{"compound": "clinohedrite (CaZnSiO4·H2O)", "method": "r2SCAN", "separation between the STH level and the top of the valence band [eV]": 2.11, "self-trapping energy of the hole polaron [eV]": 0.81}
{"compound": "trigonal SrMg2(PO4)2", "space_group": "P-3, no. 147", "method": "r2SCAN", "separation between the STH level and the top of the valence band [eV]": 3.04, "self-trapping energy of the hole polaron [eV]": 1.355}